{"formula": "BiMnSe2I", "sg": "C2/m", "xc": "r²SCAN+rVV10", "main component V_zz of the EFG tensor at Bi [×10²¹ V/m²]": -28.6, "asymmetry parameter of the electric field gradient at Bi": 0.14, "unsigned quadrupole coupling constant (QCC) of Bi [MHz]": 291, "highest ν_NQR(Bi) [MHz]": 48.5, "main component V_zz of the EFG tensor at I [×10²¹ V/m²]": -17.8, "asymmetry parameter of the electric field gradient at I": 0.00}
{"formula": "BiCrSe3", "sg": "#11", "xc": "r²SCAN+rVV10", "opposite-spin valence band edge below the VBM [eV]": 0.00, "CBM offset between the two spin channels [eV]": 0.88}